TiNbSe<sub>4</sub> (P2/m) was studied in HSE06+D3(BJ), where its volume equals 20.0 A^3/atom. Within r²SCAN+rVV10, MoTlOCl4 (C2) (+1.5% biaxial strain in the (100) plane) is found to have a volume of 23.9 A^3/atom.